crystal & space group & method & formation energy [eV/atom] \\
\hline
ordered SrSi$_{1.5}$Ge$_{0.5}$O$_{5}$ & P-1 & DFT-PBEsol & -2.74 \\